First-principles data

r2SCAN+rVV10 run on amorphous SiO2 with 4.1 OH per nm², band of the bend of OH bonded to Si (mixed with the Si-O stretch of OH bonded to Si; motion of the slab's own bonds; one mode per cell) at the reacting site after the step O-H* + SiHCl3 → O-SiHCl2* + HCl, 1.5 nm² cell (remark: not checked against measurements; one small patch, and a learned potential made the glass; the product may have lower forms) finished: IR intensity per cell with the field normal to the surface = 85 km/mol
rev-vdW-DF2 run on clean Ru(0001) surface, band of the bend of CH bonded to two C and N (the higher in wavenumber of 2 such; 2 modes per cell) at the reacting site after the step SiH3(NiPr2) → SiH3* + NiPr2*, cell area 1.0 nm² (remark: not checked against measurements; the product may have lower forms) finished: IR intensity per cell with the field normal to the surface = 11 km/mol
PBEsol run on hydroxylated wurtzite ZnO(0001), with 5.6 bridging OH per nm², band of the bend of OH bonded to three Zn (the higher in wavenumber of 2 such; one mode per cell) at the reacting site after the step O-H* + SiMe3(NMe2) → O-SiMe3* + HNMe2, 1.1 nm² cell (remark: not checked against measurements; the slab has an unscreened polarization field; the product may have lower forms) finished: IR intensity per cell with the field normal to the surface = 0.2 km/mol
PBEsol run on clean Si(001)-2×1, band of the rock of GeH2 bonded to Ge (mixed with the wag of H bonded to Ge and Si; rock of GeH2 bonded to two Ge; one mode per cell) at the reacting site after the step Ge2H6(g) → Ge2H5* + H* (at the two atoms of one dimer (bare Si and bare Ge)), 2.4 nm² cell (remark: not checked against measurements; the product may have lower forms; rough, from few k-points) finished: IIR per cell (in-plane, x + y) = 90 km/mol
rev-vdW-DF2 run on β-Si3N4(0001) with 6.0 NH2 and 6.0 NH per nm², band of the symmetric C-H stretch of CH3 bonded to C (2 modes per cell) at the reacting site before the step N-Hf(NH2)(NEtMe)2* + NH3 → N-Hf(NH2)2(NEtMe)* + HNEtMe (earlier: Hf(NEtMe)4 binds at N-H and loses NEtMe as HNEtMe, then NH3 replaces the grafted group's NEtMe with NH2, releasing HNEtMe), 1.5 nm² cell (remark: not checked against measurements) finished: IR intensity per cell with the field normal to the surface = 1.3 km/mol
r2SCAN+rVV10 run on a-HfO2 terminated by OH at an areal density of 6.7 nm⁻², band of the bend of OH bonded to two Hf (the highest in wavenumber of 4 such; one mode per cell) at the reacting site after the step O-H* + HfCl4 → O-HfCl3* + HCl, cell area 1.2 nm² (remark: not checked against measurements; one small patch, and a learned potential made the glass; the product may have lower forms) finished: IR intensity per cell with the field normal to the surface = 51 km/mol
PBEsol run on clean Mo(110) surface, band of the antisymmetric Mo-O stretch of O bonded to three Mo (the higher in wavenumber of 2 such; one mode per cell) at the reacting site after the step OMe* → O* + CH3* (earlier: OMe is adsorbed alone), cell area 1.1 nm² (remark: not checked against measurements; the product may have lower forms) finished: IR intensity per cell with the field normal to the surface = 0.0 km/mol
PBEsol run on clean Ir(111) surface, band of the C-C stretch of CH3 bonded to C (2 modes per cell) at the reacting site before the step ZnEt* → Zn* + Et* (earlier: ZnEt2 dissociates at its bond to Et), cell area 1.0 nm² (remark: not checked against measurements) finished: IR intensity per cell with the field normal to the surface = 5.5 km/mol
r2SCAN+rVV10 run on surface-hydroxylated α-Al2O3(0001) with bridge-bonded OH at an areal density of 15.3 nm⁻², band of the antisymmetric Al-C stretch of CH3 bonded to Al (one mode per cell) at the reacting site after the step O-SiMe3* + AlMe3 → O-AlMe2* + SiMe4 (earlier: SiMe3(NMe2) binds at O-H and loses NMe2 as HNMe2), cell area 1.4 nm² (remark: not checked against measurements; the product may have lower forms; less sure, as it couples to atoms that were held) finished: IR intensity per cell with the field normal to the surface = 0.3 km/mol
PBEsol run on amorphous InGaZnO4 with 6.9 OH per nm², band of the O-H stretch of weakly hydrogen-bonded OH bonded to Ga (one mode per cell) at the reacting site before the step O-H* + O-AlMe2* → (O)2AlMe* + CH4 (earlier: AlMe3 monomer binds at O-H and loses Me as CH4), 1.2 nm² cell (remark: not checked against measurements; one small patch, and a learned potential made the glass; rough, from few k-points) finished: IIR per cell (in-plane, x + y) = 280 km/mol